Relaxed structures from a DFT study of an As vacancy near the interface of pseudomorphic In0.5Ga0.5As on InP(001)

They can include metastable forms and reference structures, such as a clean host or a free molecule. Learned potentials proposed many of the starting structures, and made any amorphous part.

A periodic cell (As111Ga48In144P80, charge +1), relaxed in HSE06:
383
Lattice="11.8138 11.8138 0 -11.8138 11.8138 0 0 0 35.5036" pbc="T T T"
As -1.536 1.569 0.748
As 1.534 4.338 0.746
As -7.442 7.476 0.748
As -1.538 7.477 0.747
As 4.369 7.474 0.744
As -4.373 10.246 0.746
As 1.531 10.246 0.744
As 7.44 10.245 0.746
As -7.442 13.382 0.745
As -1.537 13.382 0.743
As 4.369 13.383 0.746
As -4.373 16.15 0.742
As 1.534 16.153 0.746
As 7.441 16.155 0.749
As -1.535 19.288 0.745
As 1.537 22.059 0.748
In 0.004 0.005 2.181
Ga -2.951 2.958 2.232
Ga 2.956 2.957 2.229
In -5.904 5.914 2.185
In 0.001 5.911 2.179
In 5.909 5.909 2.176
Ga -8.856 8.864 2.233
Ga -2.952 8.866 2.232
Ga 2.953 8.864 2.227
Ga 8.863 8.863 2.228
In -5.903 11.818 2.181
In 0.001 11.818 2.178
In 5.908 11.818 2.178
Ga -2.951 14.77 2.228
Ga 2.954 14.771 2.231
In 0.003 17.724 2.18
As -1.594 4.461 3.677
As 4.313 4.459 3.674
As -4.308 7.37 3.682
As 1.599 7.365 3.674
As -7.498 10.366 3.68
As -1.596 10.369 3.677
As 4.31 10.366 3.672
As 10.219 10.365 3.673
As -10.212 13.272 3.678
As -4.306 13.272 3.675
As 1.597 13.273 3.675
As 7.505 13.272 3.674
As -1.595 16.271 3.674
As 4.311 16.274 3.676
As -4.308 19.177 3.672
As 1.6 19.178 3.677
In 0.008 2.965 5.122
In -5.898 8.874 5.133
In 0.005 8.87 5.119
In 5.911 8.867 5.115
In -5.9 14.776 5.119
In 0.004 14.776 5.122
In 5.911 14.775 5.119
In 0.005 20.682 5.119
Ga -2.947 5.918 5.166
Ga 2.959 5.916 5.16
Ga -8.852 11.822 5.165
Ga -2.947 11.826 5.167
Ga 2.957 11.821 5.161
Ga 8.865 11.821 5.16
Ga -2.949 17.727 5.16
Ga 2.957 17.728 5.166
As -4.319 4.433 6.613
As 1.593 4.434 6.616
As -1.577 7.406 6.618
As 4.328 7.402 6.611
As -10.223 10.336 6.614
As -4.312 10.347 6.627
As 1.589 10.339 6.614
As 7.495 10.336 6.61
As -7.481 13.31 6.617
As -1.579 13.311 6.621
As 4.325 13.308 6.612
As 10.235 13.308 6.611
As -4.316 16.245 6.614
As 1.587 16.244 6.619
As -1.579 19.213 6.612
As 4.326 19.215 6.619
In 0.01 0.013 8.075
Ga -2.944 2.968 8.076
Ga 2.969 2.97 8.082
In -5.9 5.917 8.083
In 0.015 5.928 8.082
In 5.915 5.92 8.076
Ga -8.856 8.871 8.086
Ga -2.936 8.881 8.092
Ga 2.962 8.874 8.079
Ga 8.866 8.869 8.075
In -5.893 11.838 8.095
In 0.009 11.826 8.084
In 5.912 11.824 8.074
Ga -2.947 14.782 8.089
Ga 2.959 14.776 8.085
In 0.002 17.731 8.085
As -1.582 4.449 9.546
As -4.31 7.404 9.549
As 10.23 10.349 9.545
As -10.209 13.303 9.546
As 7.504 13.304 9.545
As 4.33 4.449 9.559
As 1.607 7.403 9.561
As -7.487 10.349 9.554
As -1.569 10.354 9.572
As 4.321 10.353 9.551
As -4.307 13.32 9.575
As 1.599 13.3 9.561
As -1.589 16.261 9.565
As 4.32 16.254 9.557
As -4.306 19.208 9.551
As 1.593 19.208 9.56
In 0.023 2.98 11.003
Ga -2.936 5.938 11.004
Ga 2.973 5.928 11.025
In -5.901 8.872 11.027
In 0.039 8.887 11.045
In 5.913 8.872 11.008
Ga -8.842 11.834 11.012
Ga -2.941 11.833 11.029
Ga 2.964 11.824 11.028
Ga 8.872 11.832 11.002
In -5.889 14.813 11.049
In 0.005 14.778 11.024
In 5.914 14.774 11.017
Ga -2.953 17.737 11.031
Ga 2.956 17.73 11.024
In -0.006 20.685 11.021
As -4.322 4.477 12.465
As 1.601 4.458 12.488
As -1.568 7.398 12.488
As 4.346 7.4 12.506
As -10.209 10.347 12.477
As -4.313 10.358 12.491
As 1.635 10.359 12.54
As 7.499 10.364 12.474
As -7.476 13.301 12.491
As -1.576 13.302 12.506
As 4.332 13.294 12.5
As 10.246 13.306 12.47
As -4.321 16.311 12.545
As 1.588 16.261 12.498
As -1.59 19.208 12.509
As 4.325 19.198 12.497
Ga -2.918 3.022 13.877
Ga 2.979 2.982 13.93
Ga -8.855 8.868 13.947
Ga -2.944 8.874 13.936
Ga 8.826 8.874 13.934
In -11.762 11.856 13.935
Ga 2.953 14.772 13.946
In -5.905 5.916 13.988
In 0.027 5.939 13.969
Ga 3.022 8.871 13.998
In -5.896 11.827 13.978
In 0.01 11.825 13.99
In 5.9 11.793 13.971
Ga -2.95 14.788 13.953
In -0.002 17.727 13.984
In 5.922 5.994 14.056
As -1.579 4.436 15.412
As 4.329 4.429 15.436
As -4.305 7.419 15.422
As 1.615 7.429 15.439
As -7.494 10.322 15.423
As -1.59 10.322 15.43
As 10.264 10.306 15.389
As -10.191 13.337 15.422
As -4.305 13.324 15.431
As 1.608 13.322 15.443
As 7.483 13.391 15.351
As -1.599 16.244 15.445
As 4.313 16.22 15.436
As 1.592 19.224 15.435
As 4.416 10.307 15.541
As 7.487 7.542 15.554
Ga 9.168 12.127 16.531
In 0.044 3.008 16.895
Ga -2.944 5.926 16.858
Ga 2.981 5.936 16.864
In -5.901 8.867 16.919
In 0.007 8.876 16.928
Ga -8.839 11.828 16.86
Ga -2.951 11.818 16.869
Ga 2.976 11.819 16.87
In -5.896 14.778 16.925
In -0.003 14.772 16.928
In 5.902 14.778 16.949
Ga 2.95 17.719 16.877
Ga -2.964 17.751 16.872
In 0.021 20.683 16.949
In 6.063 9.059 17.273
As -4.365 4.537 18.343
As -1.533 7.298 18.35
As -10.25 10.435 18.349
As 4.376 19.106 18.346
As 1.56 4.55 18.364
As 4.394 7.318 18.373
As -4.369 10.432 18.352
As 1.552 10.429 18.358
As 4.466 13.102 18.365
As -7.434 13.205 18.353
As -1.535 13.198 18.355
As 10.304 13.227 18.352
As 1.54 16.327 18.366
As -4.372 16.352 18.36
As -1.603 19.181 18.365
In 6.03 11.46 19.775
In 2.918 8.82 19.93
In -8.848 8.854 19.913
In -2.957 8.859 19.909
In 8.65 8.888 19.88
In -0.002 11.802 19.95
In -8.877 14.745 19.911
In 2.994 14.717 19.901
In -2.962 14.764 19.905
In 8.81 14.753 19.904
In -0.002 23.586 19.943
In -5.908 5.91 19.954
In -0.028 5.889 19.957
In 5.863 5.87 19.969
In -5.906 11.811 19.957
In -0.026 17.741 19.953
P 10.253 10.299 21.328
P 7.343 13.163 21.272
P 1.441 1.476 21.396
P -1.497 4.373 21.393
P -4.437 7.399 21.403
P 1.437 7.374 21.42
P 7.319 7.372 21.428
P -7.378 10.314 21.406
P -1.474 10.31 21.405
P 4.434 10.266 21.39
P -4.439 13.309 21.406
P 1.477 13.298 21.392
P -7.406 16.191 21.422
P -1.476 16.221 21.396
P 4.444 16.203 21.387
P 1.466 19.216 21.393
In 2.961 11.798 22.841
In 8.835 11.801 22.847
In 5.904 14.675 22.819
In 2.95 17.702 22.85
In -0.022 2.932 22.899
In -2.968 5.884 22.857
In 2.929 5.884 22.874
In -0.019 8.848 22.907
In 5.865 8.832 22.931
In -5.908 8.854 22.899
In -8.877 11.8 22.858
In -2.957 11.808 22.861
In -5.918 14.748 22.907
In 0.004 14.76 22.886
In -2.956 17.704 22.864
In -0.051 20.657 22.853
P -1.499 7.355 24.349
P -4.429 10.337 24.349
P 1.484 10.33 24.337
P 7.375 10.326 24.345
P -1.48 13.279 24.341
P 4.426 13.258 24.335
P 10.307 13.258 24.339
P -4.437 16.24 24.35
P 1.48 16.241 24.342
P 7.367 16.187 24.297
P -1.497 19.184 24.344
P 4.418 19.175 24.335
P 1.44 22.139 24.316
P 1.458 4.412 24.354
P 4.396 7.346 24.372
P -7.406 13.266 24.351
In -0.017 5.891 25.829
In -2.964 8.845 25.823
In 2.935 8.848 25.835
In 8.845 8.85 25.828
In -5.917 11.8 25.824
In 0.001 11.803 25.814
In 5.9 11.795 25.828
In 11.796 11.794 25.818
In -8.875 14.75 25.828
In 8.841 14.748 25.816
In -2.957 14.757 25.821
In 2.955 14.752 25.811
In -5.917 17.702 25.837
In -0.005 17.712 25.817
In 5.9 17.681 25.79
In 2.93 20.66 25.799
P 1.458 1.457 27.29
P -1.495 4.41 27.29
P -4.447 7.354 27.273
P 1.459 7.368 27.299
P 7.373 7.371 27.299
P -7.403 10.319 27.279
P -1.479 10.326 27.285
P 4.421 10.324 27.298
P -4.439 13.281 27.29
P 1.475 13.28 27.287
P 7.372 13.275 27.296
P -7.396 16.226 27.3
P -1.481 16.237 27.289
P 4.427 16.228 27.286
P 1.467 19.188 27.289
P -1.487 22.137 27.297
In -5.92 8.84 28.75
In -0.013 2.939 28.767
In -2.966 5.894 28.765
In 2.943 5.896 28.773
In -0.011 8.852 28.771
In 5.899 8.85 28.775
In -8.87 11.799 28.765
In -2.958 11.803 28.763
In 2.947 11.806 28.772
In 8.852 11.803 28.774
In -5.913 14.754 28.771
In -0.002 14.759 28.762
In 5.9 14.756 28.77
In -2.957 17.711 28.772
In 2.95 17.71 28.761
In -0.007 20.663 28.77
P 1.47 4.41 30.239
P -1.494 7.38 30.237
P 4.416 7.38 30.244
P -4.436 10.315 30.225
P 1.474 10.322 30.241
P 7.381 10.321 30.245
P -7.398 13.284 30.237
P -1.486 13.29 30.234
P 4.418 13.29 30.244
P 10.323 13.287 30.245
P -4.431 16.228 30.241
P 1.478 16.23 30.236
P 7.38 16.227 30.242
P -1.487 19.196 30.243
P 4.418 19.194 30.236
P 1.475 22.134 30.242
In -0.008 5.9 31.695
In -2.963 8.854 31.729
In 2.947 8.855 31.735
In -5.91 11.802 31.69
In -0.005 11.81 31.696
In 5.902 11.809 31.701
In -8.866 14.758 31.732
In -2.955 14.76 31.732
In 2.949 14.763 31.735
In 8.855 14.762 31.737
In -5.911 17.713 31.698
In -0.001 17.714 31.697
In 5.902 17.715 31.697
In -2.956 20.668 31.737
In 2.951 20.666 31.733
In -0.004 23.62 31.7
P -1.476 4.447 33.193
P 4.431 4.444 33.189
P -4.442 7.359 33.191
P 1.463 7.357 33.19
P -7.38 10.352 33.189
P -1.478 10.353 33.186
P 4.431 10.354 33.192
P 10.34 10.353 33.194
P -10.347 13.264 33.192
P -4.441 13.261 33.185
P 1.466 13.266 33.19
P 7.373 13.265 33.195
P -1.473 16.26 33.189
P 4.432 16.262 33.193
P -4.44 19.171 33.192
P 1.469 19.171 33.192
In -0.001 2.952 34.645
In -5.908 8.859 34.645
In -0.005 8.859 34.641
In 5.905 8.858 34.644
In -5.908 14.763 34.64
In -0.001 14.766 34.644
In 5.906 14.768 34.647
In 0.002 20.673 34.646
In -2.956 5.907 34.692
In 2.951 5.904 34.688
In -8.86 11.811 34.69
In -2.955 11.812 34.688
In 2.951 11.813 34.691
In 8.86 11.813 34.693
In -2.953 17.718 34.689
In 2.954 17.72 34.693

A periodic cell (As111Ga48In144P80, net moment 1 μB), relaxed in HSE06:
383
Lattice="11.8138 11.8138 0 -11.8138 11.8138 0 0 0 35.5036" pbc="T T T"
As -1.536 1.57 0.747
As 1.534 4.339 0.746
As -7.443 7.476 0.747
As -1.537 7.477 0.746
As 4.37 7.476 0.745
As -4.373 10.246 0.745
As 1.533 10.246 0.746
As 7.441 10.246 0.746
As -7.443 13.382 0.744
As -1.537 13.383 0.745
As 4.37 13.383 0.746
As -4.373 16.152 0.743
As 1.534 16.153 0.746
As 7.44 16.154 0.748
As -1.536 19.289 0.744
As 1.535 22.06 0.745
In 0.001 0.002 2.18
Ga -2.954 2.957 2.231
Ga 2.954 2.955 2.229
In -5.907 5.91 2.182
In 0 5.91 2.179
In 5.907 5.908 2.178
Ga -8.861 8.863 2.23
Ga -2.955 8.864 2.23
Ga 2.952 8.863 2.229
Ga 8.86 8.862 2.229
In -5.907 11.816 2.179
In -0.001 11.816 2.18
In 5.906 11.816 2.179
Ga -2.954 14.77 2.228
Ga 2.952 14.769 2.23
In -0.001 17.723 2.179
As -1.598 4.459 3.676
As 4.31 4.456 3.674
As -4.312 7.366 3.677
As 1.595 7.364 3.675
As -7.504 10.364 3.674
As -1.6 10.365 3.675
As 4.308 10.364 3.674
As 10.216 10.363 3.674
As -10.216 13.27 3.676
As -4.311 13.271 3.673
As 1.594 13.271 3.675
As 7.503 13.271 3.675
As -1.599 16.27 3.673
As 4.307 16.271 3.675
As -4.311 19.176 3.673
As 1.596 19.177 3.674
In 0.002 2.96 5.121
In -5.908 8.868 5.125
In -0.002 8.866 5.121
In 5.906 8.864 5.119
In -5.906 14.771 5.121
In -0.003 14.772 5.121
In 5.905 14.772 5.121
In 0 20.678 5.12
Ga -2.954 5.915 5.165
Ga 2.954 5.912 5.162
Ga -8.858 11.818 5.164
Ga -2.955 11.821 5.163
Ga 2.951 11.819 5.163
Ga 8.86 11.818 5.162
Ga -2.954 17.724 5.162
Ga 2.951 17.726 5.163
As -4.326 4.43 6.612
As 1.586 4.429 6.615
As -1.587 7.402 6.617
As 4.322 7.398 6.612
As -10.228 10.333 6.612
As -4.325 10.342 6.616
As 1.581 10.337 6.613
As 7.49 10.334 6.61
As -7.487 13.302 6.616
As -1.587 13.306 6.615
As 4.319 13.306 6.613
As 10.23 13.305 6.611
As -4.322 16.24 6.613
As 1.58 16.243 6.613
As -1.584 19.209 6.612
As 4.32 19.211 6.614
In 0.003 0.007 8.077
Ga -2.953 2.964 8.078
Ga 2.96 2.961 8.082
In -5.91 5.914 8.083
In 0.003 5.92 8.081
In 5.908 5.913 8.079
Ga -8.862 8.865 8.087
Ga -2.956 8.877 8.086
Ga 2.951 8.869 8.08
Ga 8.858 8.864 8.078
In -5.902 11.827 8.095
In -0.002 11.822 8.083
In 5.904 11.82 8.077
Ga -2.954 14.775 8.088
Ga 2.949 14.776 8.083
In -0.003 17.726 8.086
As -1.592 4.442 9.547
As 4.31 10.349 9.548
As 10.224 10.343 9.545
As -10.217 13.295 9.548
As 7.496 13.301 9.545
As -4.314 19.202 9.55
As 4.32 4.438 9.554
As -4.323 7.4 9.55
As 1.592 7.396 9.555
As -7.496 10.339 9.557
As -1.594 10.353 9.559
As -4.315 13.309 9.57
As 1.586 13.302 9.553
As -1.594 16.252 9.561
As 4.309 16.254 9.553
As 1.588 19.202 9.558
In 0.011 2.971 11.008
Ga -2.951 5.931 11.008
Ga 2.96 5.918 11.018
In -5.913 8.863 11.039
In 0.004 8.878 11.024
In 5.9 8.864 11.008
Ga -8.852 11.824 11.019
Ga -2.949 11.832 11.037
Ga 2.947 11.825 11.02
Ga 8.862 11.824 11.004
In -5.9 14.796 11.044
In -0.003 14.775 11.033
In 5.901 14.772 11.015
Ga -2.959 17.728 11.029
Ga 2.948 17.726 11.032
In -0.011 20.678 11.022
As 1.589 4.449 12.486
As -4.336 4.468 12.468
As -1.582 7.388 12.488
As 4.325 7.387 12.49
As -10.219 10.338 12.482
As -4.322 10.353 12.495
As 1.586 10.361 12.498
As 7.489 10.356 12.468
As -7.487 13.292 12.492
As -1.583 13.303 12.517
As 4.315 13.296 12.489
As 10.236 13.295 12.472
As -4.33 16.292 12.528
As 1.581 16.26 12.505
As -1.591 19.197 12.5
As 4.314 19.188 12.513
Ga -2.936 3.006 13.883
Ga 2.965 2.972 13.935
Ga -2.95 8.869 13.941
Ga 2.962 8.869 13.941
Ga 8.813 8.852 13.925
In -11.779 11.841 13.946
In 0.011 5.925 13.975
In 5.91 5.972 14.033
In -5.902 11.825 13.986
In 0.01 11.829 14.002
In 5.878 11.784 13.955
Ga -2.954 14.799 13.965
Ga 2.946 14.769 13.956
In -0.01 17.726 13.997
In 5.899 17.715 14.006
Ga 2.943 20.674 13.966
As 7.463 13.375 15.349
As -1.593 4.419 15.415
As 4.317 4.421 15.429
As -4.309 7.413 15.427
As 1.602 7.418 15.426
As -7.5 10.319 15.43
As -1.594 10.318 15.432
As 4.326 10.301 15.443
As 10.249 10.285 15.387
As -10.206 13.326 15.426
As -4.309 13.325 15.435
As 7.465 7.512 15.509
As 1.609 13.322 15.461
As 4.311 16.201 15.457
As -1.611 16.262 15.468
As 1.573 19.225 15.46
Ga 9.137 12.096 16.536
In 0.017 2.981 16.909
Ga -2.952 5.914 16.867
Ga 2.972 5.93 16.868
In -5.907 8.862 16.926
In 0.011 8.872 16.927
Ga -8.849 11.823 16.87
Ga -2.95 11.821 16.873
Ga 3.006 11.82 16.881
In -5.899 14.787 16.929
In -0.001 14.786 16.934
Ga 2.938 17.707 16.89
Ga -2.966 17.799 16.899
In 5.884 14.732 16.98
In -0.024 20.662 16.988
In 6.005 9.099 17.132
As -4.368 4.519 18.344
As -1.531 7.293 18.348
As 4.402 7.322 18.331
As 1.545 4.535 18.355
As -10.265 10.432 18.351
As -4.37 10.431 18.353
As 1.562 10.424 18.352
As 4.556 12.993 18.422
As -7.437 13.208 18.352
As -1.533 13.201 18.356
As 10.279 13.198 18.363
As 1.539 16.326 18.393
As -4.374 16.362 18.359
As 4.372 19.102 18.352
As -1.707 19.279 18.446
In 6.27 11.301 19.807
In 2.948 2.949 19.912
In 2.956 8.823 19.916
In -8.854 8.857 19.914
In -2.952 8.858 19.908
In 8.517 9.158 19.936
In 0.011 11.8 19.942
In 3.039 14.674 19.877
In -2.96 14.775 19.901
In 8.813 14.752 19.927
In -0.067 17.786 19.934
In -0.015 5.895 19.957
In 5.88 5.915 19.963
In -5.906 11.816 19.956
In 5.91 17.715 19.953
In 0.007 23.591 19.97
P 7.359 13.19 21.317
P 1.459 1.494 21.402
P -1.481 4.384 21.398
P -4.433 7.398 21.403
P 1.457 7.384 21.41
P 7.35 7.394 21.423
P -7.376 10.317 21.406
P -1.467 10.312 21.401
P 4.473 10.269 21.374
P -4.436 13.314 21.404
P 1.493 13.293 21.385
P -7.389 16.215 21.411
P -1.47 16.227 21.393
P 4.45 16.193 21.386
P 1.466 19.215 21.396
P -1.493 22.131 21.403
In 2.995 11.791 22.817
In 5.924 14.691 22.833
In 2.955 17.696 22.835
In -0.009 2.943 22.905
In -2.958 5.889 22.858
In 2.942 5.895 22.87
In 5.873 8.819 22.924
In -5.905 8.854 22.896
In -0.001 8.853 22.898
In -8.867 11.809 22.862
In -2.95 11.813 22.854
In 8.873 11.832 22.866
In -5.909 14.765 22.9
In 0.018 14.764 22.868
In -2.953 17.721 22.851
In -0.013 20.666 22.884
P -1.486 7.365 24.347
P -4.423 10.341 24.347
P 1.502 10.338 24.328
P 7.388 10.331 24.337
P -1.469 13.284 24.334
P 4.436 13.261 24.335
P -4.423 16.247 24.349
P 1.487 16.241 24.341
P 7.379 16.207 24.316
P -1.484 19.184 24.349
P 4.421 19.173 24.333
P 1.474 22.148 24.345
P 1.473 4.425 24.358
P 4.403 7.348 24.383
P -7.393 13.278 24.351
P 10.333 13.282 24.371
In -0.006 5.9 25.828
In -2.955 8.852 25.819
In 2.942 8.855 25.832
In 8.854 8.858 25.817
In -5.907 11.807 25.821
In 0.013 11.807 25.802
In 5.914 11.795 25.816
In -8.864 14.758 25.828
In -2.947 14.76 25.813
In 2.963 14.751 25.805
In 8.853 14.764 25.828
In -5.906 17.704 25.835
In 0.003 17.712 25.815
In 5.907 17.693 25.796
In 2.953 20.661 25.811
In 0.001 23.616 25.83
P -1.482 4.425 27.301
P -4.438 7.365 27.279
P 1.467 7.377 27.303
P -7.385 10.326 27.289
P -1.469 10.334 27.283
P 4.431 10.33 27.297
P -10.339 13.281 27.302
P -4.428 13.285 27.29
P 1.481 13.283 27.286
P 7.379 13.28 27.297
P -7.385 16.231 27.305
P -1.472 16.237 27.291
P 4.433 16.232 27.286
P -4.43 19.191 27.298
P 1.477 19.189 27.291
P -1.478 22.14 27.298
In -0.003 2.947 28.77
In -2.959 5.904 28.769
In 2.951 5.901 28.771
In -5.907 8.847 28.758
In -0.006 8.858 28.77
In 5.906 8.854 28.769
In -8.858 11.803 28.769
In -2.949 11.807 28.76
In 2.954 11.809 28.767
In 8.86 11.807 28.769
In -5.904 14.756 28.77
In 0.005 14.76 28.761
In 5.905 14.759 28.767
In -2.95 17.714 28.767
In 2.956 17.711 28.761
In 0.001 20.665 28.766
P 1.479 4.418 30.244
P -1.488 7.388 30.243
P 4.423 7.386 30.244
P -4.425 10.322 30.232
P 1.48 10.327 30.242
P 7.387 10.325 30.244
P -7.388 13.289 30.243
P -1.48 13.292 30.237
P 4.423 13.293 30.244
P 10.329 13.292 30.245
P -4.424 16.232 30.242
P 1.483 16.231 30.238
P 7.385 16.232 30.242
P -1.481 19.198 30.243
P 4.425 19.197 30.238
P 1.481 22.136 30.242
In -0.003 5.904 31.696
In -2.957 8.858 31.734
In 2.952 8.858 31.733
In -5.904 11.805 31.693
In 0 11.811 31.696
In 5.907 11.81 31.698
In -8.86 14.762 31.732
In -2.951 14.762 31.731
In 2.953 14.764 31.734
In 8.859 14.764 31.734
In -5.906 17.716 31.696
In 0.002 17.715 31.695
In 5.905 17.717 31.697
In -2.953 20.67 31.733
In 2.955 20.668 31.732
In 0 23.623 31.697
P -1.473 4.45 33.193
P 4.435 4.448 33.191
P -4.439 7.36 33.192
P 1.468 7.361 33.192
P -7.377 10.354 33.19
P -1.473 10.357 33.191
P 4.434 10.356 33.193
P 10.342 10.356 33.192
P -10.344 13.266 33.192
P -4.436 13.265 33.189
P 1.469 13.267 33.192
P 7.376 13.267 33.194
P -1.47 16.262 33.19
P 4.435 16.263 33.193
P -4.437 19.174 33.191
P 1.471 19.173 33.191
In 0 2.953 34.643
In -5.908 8.859 34.645
In -0.002 8.86 34.643
In 5.907 8.859 34.644
In -5.906 14.765 34.641
In 0 14.766 34.644
In 5.906 14.767 34.645
In 0.001 20.672 34.643
In -2.955 5.907 34.691
In 2.953 5.906 34.689
In -8.859 11.812 34.688
In -2.954 11.813 34.69
In 2.953 11.813 34.691
In 8.861 11.813 34.691
In -2.953 17.719 34.688
In 2.953 17.72 34.691
